Tellurium on the sulfur site (site 1 of 2) in Sc₈P₃S₄O (R3̄m) (1 out of 8) was studied in HSE (remark: doubtful: this method may have relaxed the cell to another structure than the given one), where its N(E) within ~0.4 eV of EF equals 0.327 states/eV per atom.
Within MACE-MPA-0 (machine-learned potential), yttrium on the calcium site (site 2 of 3) in SrCa₆Mg₂ (P4/mmm) (1 out of 24) is found to have a substitution energy of 0.45 eV.
The (11-20) surface of PbSnPo2 (R-3m) (6.9 Å film) was studied in GGA-PBEsol, where its WF equals 4.26 eV.
Indium on the zinc site (site 3 of 3) in Ca₂Zn₄Ga₃Si (P4̄m2) (1 out of 12) was studied in HISS, where its N(E) within ~0.4 eV of EF equals 0.238 states/eV per atom.
Within r²SCAN, an alpha″-Fe₈N(101) slab (8.3 Å thick film) is found to have a WF of 4.69 eV.
Within r²SCAN, the neutral arsenic vacancy (3-fold site) in Sr₃Cu₄As₄ (P3̄m1) (supercell size: 33 atoms) is found to have an avg. 1NN radial relaxation around the defect (+ outward, − inward) of 0.063 Å and a greatest distance moved by any host atom of 0.064 Å.
Y₄InSe₃ (I4/mmm) was studied in MS0, where its volume equals 25.5 Å³/atom.
Within r²SCAN, a PdAuAgCu(110) slab (P4mm) (6.1 Å thick film) (remark: doubtful) is found to have a WF of 4.82 eV.
ordered Sr₂Al₂.₅Ga₀.₅ (Amm2) was studied in GGA-PBEsol, where its incompressibility equals 37 GPa.
Within GGA-PBEsol, the (10-10) surface of Cs3Rb2CuSb2 (R-3m) (9.0 Å film) is found to have a WF of 1.72 eV.
Nickel on the zinc site (next to 7 Ag, 2 Au and 3 Zn) in Au₂Ag₅Zn₄ (C2/m) (1 out of 12) was studied in optB88-vdW, where its N(E) within ~0.4 eV of EF equals 0.291 states/eV per atom.
a Ba₂HfS₂Se₂(100) slab (I4/mmm) (12.3 Å thick film) was studied in sX-LDA (remark: doubtful: it includes the strain energy of another functional's geometry), where its surface energy equals 0.64 J/m^2.
As substituting for Ti in LiNbO3-type MgTiO3 (R3c) (1 in 8) was studied in r²SCAN, where its largest on-site spin moment equals 0.284 Bohr magnetons.
Ga substituting for Ge (site 1 of 3) in La2Ni3AlGe4 (P-4m2) (12.5% Ga) was studied in MVS, where its N(E) within ~0.4 eV of EF equals 0.414 states/eV per atom.
Silicon on the phosphorus site in ZrP₂O₇ (Pnnm) (1 out of 8) was studied in GGA-PBEsol, where its net magnetic moment of the simulation cell (spin only) equals 0.929 Bohr magnetons and its largest on-site spin moment equals 0.154 Bohr magnetons.
Within GGA-PBEsol, antimony on the molybdenum site in TaMoN (P4/nmm) (1 out of 8) is found to have a N(E) within ~0.4 eV of EF of 0.300 states/eV per atom.